Computed values

Compound	System	Method	Remark	Initial-state Ga 1s binding-energy shift (relative to its element's mean in the defect-free film) [eV]	Initial-state Ga 1s binding-energy shift (relative to the same atom without the defect) [eV]
underdense amorphous InGaZnO<sub>4</sub> of density 5.24 g/cm³	Ga atom (neighbours O at 1.83, 1.85 and 1.90 Å; H at 1.60 Å; nearest metal Zn at 3.13 Å; 1.6 Å from the defect) at an O vacancy holding one H (charge +1; as H on metal; the missing O was bonded to 2 In, 1 Ga and 1 Zn; nearest metals Ga at 1.8 Å, Zn at 2.0 Å, In at 2.5 Å, In at 3.1 Å and In at 3.7 Å)	DFT (r2SCAN)	not checked against measurements; a learned potential made the glass; without the cell's charged background, about 0.2 eV higher per unit of positive charge; with the core hole its sign may differ	-0.03	-0.10